First-principles data

According to MS2, PbAlAgTe<sub>4</sub> in I-4 (remark: doubtful: it includes the strain energy of another functional's geometry) has a formation energy of -0.18 eV/atom.

According to PET-OMat-S (machine-learned potential), Bi<sub>2</sub>SrS<sub>4</sub> in R-3m (R-3m-ordered, unlike-pair fraction 20%) (remark: doubtful: it includes the strain energy of another functional's geometry) has a formation energy of -0.65 eV/atom.

At the LDA level, Cr<sub>7</sub>Si in Pm-3 shows a formation energy of -0.13 eV/atom.

At the GGA-PBEsol level, V2Ti2O7 in Fd-3m shows a formation energy of -2.51 eV/atom.

At the optB88-vdW level, Nb<sub>2</sub>PtS<sub>6</sub> in P-1 (atomic ordering with P-1 symmetry) (remark: doubtful: it includes the strain energy of another functional's geometry) shows a formation energy of -1.00 eV/atom.

At the RPA@PBEsol level, NiCoRhV in Pmmm (remark: doubtful: it includes the strain energy of another functional's geometry) shows a formation energy of -0.22 eV/atom.

According to GGA-PBEsol, CrFe2Ru in P4mm (remark: not the ground state) has a formation energy of 0.11 eV/atom.

At the r²SCAN level, ordered Sn<sub>0.75</sub>Si<sub>0.25</sub> in I-42d shows a formation energy of 0.28 eV/atom.

At the r2SCAN+D3(BJ) level, C<sub>26</sub>H<sub>16</sub>S<sub>2</sub> in P2<sub>1</sub>/c shows a formation energy of -0.03 eV/atom.

At the TM level, SnPd<sub>3</sub> in Fm-3m shows a formation energy of -0.55 eV/atom.

According to r²SCAN, Pd<sub>2</sub>Co<sub>3</sub>Fe<sub>3</sub> in Fmmm (remark: doubtful: it relaxed to a cell whose proportions differ from the given one's by over 8%) has a formation energy of -0.04 eV/atom.

According to HSE, TaBiSr<sub>2</sub>O<sub>6</sub> in Fm-3m has a formation energy of -2.50 eV/atom.

At the PET-OMat-S (machine-learned potential) level, In3Al2Sb5 in R3m shows a formation energy of -0.11 eV/atom.

According to GGA-PBEsol, Cu<sub>3</sub>IrY<sub>2</sub> in R-3m has a formation energy of -0.40 eV/atom.

According to r²SCAN, ordered Mg<sub>2</sub>Hf<sub>0.5</sub>Zr<sub>0.5</sub>FeRh<sub>4</sub> in I4/mmm (remark: doubtful: it includes the strain energy of another functional's geometry) has a formation energy of -0.65 eV/atom.

At the r²SCAN level, W$_2$TiMoS$_8$ in P3m1, #156 (remark: doubtful: it includes the strain energy of another functional's geometry) shows a formation energy of -1.02 eV/atom.

According to PET-OMat-S (machine-learned potential), Ni<sub>2</sub>Ru<sub>6</sub>Sc<sub>3</sub>Y in R3m has a formation energy of -0.38 eV/atom.

When Ti3Al (ε) is measured, the formation enthalpy is -110 kJ/mol. According to r2SCAN+D3(BJ)-ATM, trititanium aluminide (Ti<sub>3</sub>Al) in Pm-3n has a formation energy of -0.23 eV/atom.

At the LAK level, Sc<sub>2</sub>YS<sub>3</sub> in P-3m1 (remark: doubtful: it includes the strain energy of another functional's geometry) shows a formation energy of -2.05 eV/atom.

According to HSE, WCa<sub>2</sub>SrN<sub>4</sub> in Pmn2<sub>1</sub> has a formation energy of -1.07 eV/atom.

According to GGA-PBEsol, Pd<sub>5</sub>P in C2/m has a formation energy of -0.36 eV/atom.

At the mBEEF level, UAsSe in P4/nmm shows a formation energy of -0.86 eV/atom.

According to GGA-PBEsol, Bi<sub>2</sub>Ga<sub>2</sub>Ca in P6<sub>3</sub>/mmc has a formation energy of -0.28 eV/atom.

At the WC level, Zn<sub>4</sub>CdMgS<sub>6</sub> in P3m1 shows a formation energy of -0.88 eV/atom.